## ordered AlAs0.5P0.5 (No. 115)
GFN1-xTB (tight binding) results
alloy formation enthalpy from the F-43m parent compounds AlAs and AlP: -28.21 meV/atom